r2SCAN predicts that the neutral V_{Ta} defect in TaMn₂N₃ in #36 (at the Ta-rich extreme) has a formation energy of 7.31 eV.
r2SCAN gives the neutral V_{C} defect in NbTiC in #156 (at the C-rich extreme) a formation energy of 2.54 eV.
r2SCAN gives the neutral V_{Sr} defect in Sr₃Ge₂As₄ in #15 (at the Sr-rich extreme) a formation energy of 4.74 eV.
r2SCAN predicts that the neutral V_{O} defect in ZnGeO₃ in #15 (at the O-rich extreme) has a formation energy of 3.39 eV.
r2SCAN gives the neutral V_{Cd} defect in Al₁₂Cd₄BaTe₃Se₆S₁₂ in #42 (at the Cd-rich extreme) a formation energy of 0.44 eV.
r2SCAN+rVV10 gives a neutral Te vacancy in Sr4GeTe2 in Pnma (Te-rich) a formation energy of 3.84 eV.
r2SCAN predicts that the neutral V_{Al} defect in alpha-AlLiO₂ in #166 (at the Al-rich extreme) has a formation energy of 12.59 eV.
r2SCAN gives the neutral V_{O} defect in Nb₆Ta₆Cu₁₃O₃₆ in #12 (at the O-rich extreme) a formation energy of 4.30 eV.
r2SCAN+rVV10 gives the neutral V_{Te} defect in sulvanite-type TaCu₃Te₄ (at the Te-rich extreme) a formation energy of 3.92 eV.
HSE06 predicts that the neutral V_{O} defect in pyrochlore Ta₂Hg₂O₇ (at the O-rich extreme) has a formation energy of 1.67 eV.
r2SCAN gives a neutral O vacancy in TiGe2O6 in P42/mnm (O-rich) a formation energy of 4.70 eV.
HSE06 gives the neutral V_{O} defect in eulytine-type Bi₄Ge₃O₁₂ (at the O-rich extreme) a formation energy of 3.39 eV.
r2SCAN gives the neutral V_{W} defect in WRaS₄ in #142 (at the W-rich extreme) a formation energy of 3.62 eV.
r2SCAN+rVV10 predicts that the neutral V_{S} defect in Cd₂Ca₈As₂S₇ in #166 (at the S-rich extreme) has a formation energy of 5.39 eV.
r2SCAN+rVV10 predicts that the neutral V_{Mg} defect in PdMg₂Te₂ in #122 (at the Mg-rich extreme) has a formation energy of 1.57 eV.
r2SCAN+U gives the neutral V_{O} defect in NiTiB₂O₆ in #148 (at the O-rich extreme) a formation energy of 6.11 eV.
r2SCAN predicts that the neutral V_{Cd} defect in Sn₉Cd₁₁Li₁₈SbHS₃₉ in #1 (at the Cd-rich extreme) has a formation energy of 0.45 eV.
r2SCAN gives the neutral V_{O} defect in Ta₄Cu₂NaO₁₂ in #59 (at the O-rich extreme) a formation energy of 3.96 eV.
HSE06 predicts that the neutral V_{O} defect in TiNbP₃O₁₂ in #161 (at the O-rich extreme) has a formation energy of 4.39 eV.
r2SCAN+rVV10 gives a neutral Bi vacancy in BiSiS3 in R-3 (Bi-rich) a formation energy of 1.95 eV.
r2SCAN+U predicts that a neutral O vacancy in LuBi11W4Te4O42 in P1 (O-rich) has a formation energy of 1.51 eV.
r2SCAN+U+rVV10 predicts that the neutral V_{O} defect in HfCoLa₂O₆ in #14 (at the O-rich extreme) has a formation energy of 6.62 eV.
r2SCAN gives the neutral V_{Ca} defect in Zn₂PtCa₂As₃ in #194 (at the Ca-rich extreme) a formation energy of 4.29 eV.
r2SCAN predicts that the neutral V_{W} defect in Pt₃NiW₂ in #47 (at the W-rich extreme) has a formation energy of 1.67 eV.